DFT results

At the DFT (r2SCAN) level, Y6NiBr10 (P-1) shows a formation energy of -1.94 eV per atom. At the rev-vdW-DF2 level, NbMoS3Se (P1) shows a density of states within about 0.4 eV of the Fermi level of 0.562 states/eV per atom. According to HISS, MgVN2(10-10) surface (R-3m) (6.7-Å-thick slab) has a largest spin moment on one atom of 1.437 μB. According to r²SCAN+SOC, a tantalum atom occupying a hafnium lattice site in Heusler HfNi2Sn (sublattice concentration 1/8) (remark: doubtful) has a substitution energy of 1.08 eV. According to SCAN+rVV10, Pt3Cu4(1 0 0) surface (C2/m) (10.4-Å-thick slab) has a work function of 4.95 eV. According to DFT (r2SCAN), CoNiSi(1 1 0) surface (Pnma) (5.9-Å-thick slab) has a work function of 4.79 eV. According to DFT-PBEsol, a platinum atom occupying a magnesium lattice site in cubic Mg3N2 (sublattice concentration 1/24) has a calculated widest gap near the Fermi level of 0.477 eV and a calculated gap between filled and empty levels of 0.477 eV. In experiments on undoped Mg3N2 (anti-bixbyite, Ia-3), the band gap is 2.8 eV. At the hybrid DFT (HSE06) level, Mg3TaPd4(1 1 0) surface (P4/mmm) (6.2-Å-thick slab) (remark: doubtful: it includes the strain energy of another functional's geometry) shows a surface energy of 1.40 J/m². At the N12 level, Ti3Nb2C4(0 0 1) surface (C2/m) (19.6-Å-thick slab) shows a calculated band gap of 0.00 eV. According to DFT (r2SCAN), a neutral gallium interstitial in In2Ga4N5As (P3) (36 atoms per supercell) has a largest shift of a host atom of 0.728 Å. At the SevenNet-0 (machine-learned potential) level, BaCuSn (C2/m) (remark: doubtful: it relaxed to a cell whose proportions differ from the given one's by over 8%) shows a bulk modulus of 31 GPa. At the hybrid DFT (HSE06) level, a tin atom occupying a silicon lattice site in K2NiF4-type Ca2SiO4 (sublattice concentration 1/9) shows a lattice constant a of 3.615 Å, a lattice constant c of 11.66 Å, a mean distance from the doped site to its 6 nearest neighbours of 1.976 Å and a change in volume per atom of 3.084 %. According to HISS, a neutral molybdenum-on-niobium antisite in NbVMo2 (Fm-3m) (32 atoms per supercell) has a density of states within about 0.4 eV of the Fermi level of 0.555 states/eV per atom. At the hybrid DFT (HSE06) level, an arsenic atom occupying a phosphorus lattice site in Zr5Sn3P (P63/mcm) (sublattice concentration 1/4) shows a substitution energy of 0.62 eV. According to DFT-PBEsol, a neutral Lu interstitial in LuWO4Cl (P-1) (28-atom cell) (remark: doubtful) has a net spin moment of the cell of 1 μB and a largest spin moment on one atom of 0.524 μB. According to DFT (LDA), a chlorine atom occupying a sulfur lattice site (5-fold site) in Ba2SiO2S2 (P21/m) (sublattice concentration 1/8) has a net spin moment of the cell of 0.999 μB and a largest spin moment on one atom of 0.187 μB. According to hybrid DFT (HSE06), YCuO3(0 1 0) surface (Pbcm) (12.1-Å-thick slab) has a surface energy of 1.10 J/m². At the DFT (LDA) level, a 2D sheet of NbSn2S6 shows a work function of 5.86 eV. According to hybrid DFT (HSE06), the (110) surface of CsAuC2 (P4/mmm) (10.0 Å film) has a calculated band gap of 2.76 eV. At the DFT (LDA) level, CsVCl6(1 1 0) surface (F-43m) (10.6-Å-thick slab) shows an electron affinity of 6.29 eV. According to DFT (r2SCAN), Sr2CaIn2As4 (C2/m) has an electron effective mass of 0.33 electron masses. According to DFT (r2SCAN), YCuBi2(1 0 0) surface (P4/nmm) (4.5-Å-thick slab) has a mean distance to the nearest neighbour of 2.866 Å, a distance between the film's outermost nuclei of 3.788 Å and a shortest distance between two atoms of 2.751 Å. At the DFT-PBEsol level, K3OBr (P4/mbm) shows a formation energy of -1.39 eV per atom. At the DFT (r2SCAN) level, rock-salt PbSe (Fm-3m) shows a longitudinal speed of sound in a polycrystal of 3.359 km/s, a transverse speed of sound in a polycrystal of 1.914 km/s and an elastic Debye temperature of 205.0 K. When it is measured, the longitudinal speed of sound is 3220 m/s (NaCl type), the transverse speed of sound is 1750 m/s (300 K, ultrasonic pulse-echo) and the Debye temperature is 138 K (200 K, calorimetric). According to DFT (r2SCAN), a neutral Au-on-Pd antisite in Zr4PdAu (P4/mmm) (24-atom cell, from the pure elements) has a formation energy of 0.22 eV. According to hybrid DFT (HSE06), LaPt4Au8 (I4/mmm) has a bulk modulus of 144 GPa. At the DFT (r2SCAN) level, rutile-type RuO2(1 0 0) surface (8.9-Å-thick slab) shows a work function of 5.78 eV. As measured, RuO2 (P42/mnm) has a work function of 5.1 eV. According to HLE17, a neutral francium vacancy defect in FrRb2Ag3Sb2 (R-3m) (32 atoms per supercell) (remark: doubtful) has a net spin moment of the cell of 0.989 μB. According to hybrid DFT (HSE06), an indium atom occupying a niobium lattice site in NbO (Pm-3m) (sublattice concentration 1/12) has a substitution energy of 3.09 eV. At the DFT (r2SCAN) level, Zn3Hg2Se2Te3 (Cm) shows a calculated band gap of 0.57 eV. According to HSE12s, a chromium atom occupying a germanium lattice site in Zr5Ge3 (P63/mcm) (16.7% Cr substitution) has a density of states within about 0.4 eV of the Fermi level of 0.491 states/eV per atom. At the HSEsol level, Sc3NiAu2(10-10) surface (P-3m1) (8.0-Å-thick slab) shows a work function of 3.47 eV.